First-principles data

Within DFT-HSE06, KLiSi<sub>10</sub>O<sub>21</sub> (#13) is found to have a calculated minimum direct energy gap of 6.65 eV.

Within r²SCAN+U, LiAlCr<sub>3</sub>VO<sub>8</sub> (#160) is found to have a ρ<sub>calc</sub> of 4.41 g/cm^3 and an E<sub>hull</sub> (compound itself excluded from the hull) of 8 meV atom⁻¹.